Simulation summary

According to r2SCAN, RhCoNi2Ag2 [Cm] (remark: doubtful: it relaxed to a cell whose proportions differ from the given one's by over 8%) has an energy of formation of 0.20 eV per atom. According to PBEsol, Mg₂Zn₃S₂Se₃ [Imm2] has an energy of formation of -0.94 eV per atom. At the r2SCAN level, Cd2Zn6SeSTe6 [Cm] shows an energy of formation of -0.63 eV per atom. At the PBEsol level, In3Al2P2As3 [Imm2] shows an energy of formation of -0.29 eV per atom. According to PBEsol, FeGaSi₂ [Cmcm] has an energy of formation of -0.32 eV per atom. According to PBEsol, KTlCdSnTe₄ [I222] has an energy of formation of -0.44 eV per atom. According to HSE06, Ga₃Al₅N₇Sb [P3m1] (remark: doubtful: it includes the strain energy of another functional's geometry) has an energy of formation of -0.95 eV per atom. At the PBEsol level, Gd3MgCd12 [P-6m2] shows an energy of formation of -0.23 eV per atom. At the rVV10 level, C₈H₂₁NO₄Se [P1̄] shows an energy of formation of -0.35 eV per atom. According to PET-OMat-S (machine-learned potential), Pb₈Si₇C [R3m] has an energy of formation of 0.59 eV per atom. According to TM, RaZn₂P₂ [P3̄m1] has an energy of formation of -0.55 eV per atom. At the SevenNet-l3i5 (machine-learned potential) level, Ba2TcO4 [I4/mmm] shows an energy of formation of -2.20 eV per atom. According to HSE06, IrCo8 [I4/mmm] (remark: doubtful: the cell isn't fully relaxed) has an energy of formation of -0.21 eV per atom. According to r2SCAN+D3(BJ), Ta2Sn2S7Se [P3m1] has an energy of formation of -0.85 eV per atom. At the HSE06 level, FrLiHgTe₂ [I4̄m2] shows an energy of formation of -0.88 eV per atom. At the PBEsol level, CoPt₃Cu₄ [C2/m] shows an energy of formation of -0.06 eV per atom. According to HSE06, SrCaPt6Ga4 [P6/mmm] has an energy of formation of -1.02 eV per atom. At the r2SCAN level, Mn₅Rh [P4/mmm] shows an energy of formation of 0.00 eV per atom. According to PBEsol, Ag₃NbO₄ [I4̄2m] has an energy of formation of -1.10 eV per atom. According to PET-OMat-S (machine-learned potential), AgTlTe₂ [I4̄2d] has an energy of formation of -0.14 eV per atom. Experimentally, AgTlTe2 (phase not stated) has a formation enthalpy of -71.5 kJ/mol, or -0.185 eV/atom (298 K, EMF). According to PET-OMAD-S (machine-learned potential), Hf3Zr3PdSb2 [P-62m] has an energy of formation of -0.63 eV per atom. According to PBEsol, Ba₂CdO₃ [I4/mmm] (remark: doubtful: two programs disagree under PBEsol) has an energy of formation of -2.07 eV per atom. At the PBEsol level, Pd₂PtCd₂O₈ [C2/m] shows an energy of formation of -0.70 eV per atom. According to LDA, HfZrTiPtS₈ [P2/m] (remark: doubtful: it includes the strain energy of another functional's geometry) has an energy of formation of -1.28 eV per atom. At the LDA level, TiTlBr6 [R-3] (remark: doubtful: it includes the strain energy of another functional's geometry) shows an energy of formation of -1.20 eV per atom. According to HSE06, CsPbGeO₃F [P6̄m2] has an energy of formation of -1.58 eV per atom. At the SevenNet-l3i5 (machine-learned potential) level, ScMn3S4 [R-3m] shows an energy of formation of -0.87 eV per atom. At the HSE06 level, Pd₂P [Cmc2₁] shows an energy of formation of -0.58 eV per atom. According to SevenNet-0 (machine-learned potential), Ba3CdO4 [Amm2] has an energy of formation of -2.14 eV per atom. At the rVV10 level, SbSe₂ [R3̄m] (remark: doubtful: it relaxed to a cell whose proportions differ from the given one's by over 8%) shows an energy of formation of -0.12 eV per atom. According to PBEsol, CuNi3Sn3 [Cm] has an energy of formation of -0.14 eV per atom. At the PBEsol level, LaPtNiIn2 [P4/nmm] shows an energy of formation of -0.55 eV per atom.